DFT results

Q: What does GGA-PBEsol give for the band of the antisymmetric C-H stretch of CH3 bonded to N (the higher in wavenumber of 2 such; 2 modes per cell) at the reacting site after the step O-H* + Hf(NEtMe)4 → O-Hf(NEtMe)3* + HNEtMe on Si(100)-2×1 saturated with one OH and one H per dimer (OH groups aligned on one side of the row) (1.2 nm² cell) (remark: not checked against measurements; the product may have lower forms)?
A: The infrared intensity (per cell, field normal to the surface) is 0.6 km/mol.

Task: estimate the GGA-PBEsol result for the band of the skeletal bend at C bonded to three C and Ru (mixed with the C-C stretch of CH2 bonded to two C; rock of CH3 bonded to C; the higher in wavenumber of 2 such; one mode per cell) at the reacting site after the step O-H* + Ru(EtCp)2 → O-Ru(EtCp)* + EtCpH on OH-terminated α-Al2O3(0001) with 15.3 bridging OH nm⁻² (1.4 nm² cell) (remark: not checked against measurements; the product may have lower forms; rough, from few k-points).
Answer: infrared intensity (per cell, summed over both in-plane directions) 3.2 km/mol